First-principles data

At the HSE06 on r2SCAN+rVV10 geometries level, rock salt-type GaN:Lu (8.33% of cations) (zero pressure, one Ga44Lu4N48 SQS) (remark: the same calculation in r2SCAN+rVV10 missed its lab check) shows an energy relative to the wurtzite phase of 813.2 meV per formula unit.
According to DFT (r2SCAN), gadolinium-doped wurtzite AlN (8.33% of cation sites) ((0001)-oriented film at -1% biaxial strain, single Al44Gd4N48 special quasirandom structure) (remark: the same calculation in r2SCAN+rVV10 missed its lab check) has an optical permittivity perpendicular to c of 4.49 and an optical permittivity along c of 4.67.
According to scalar-relativistic ωB97M-V, a pair of neutral Zr and Nb atoms in vacuum (lowest electronic state found, unrestricted calculation) (remark: unlike r2SCAN's) has a net number of unpaired spins (0.35 Å apart) of 3 and a net number of unpaired spins (1.8 Å apart) of 3.
According to r2SCAN + Landauer transport, the fcc Rh(111) / 4 atomic planes of hcp Ru(0001) / fcc Rh(111) junction (listed from the bottom up, strained by up to 0.4%, close-packed rows parallel, the two leads twinned) (remark: this method missed its lab check on sharp joins of pure metals; an idealized interface; it has moments that may be an artifact) has a specific resistance of 0.483 fΩ m², a mean electron reflection probability of 51.6 % and a Landauer conductance per area of 1.069 ×10¹⁵ S/m².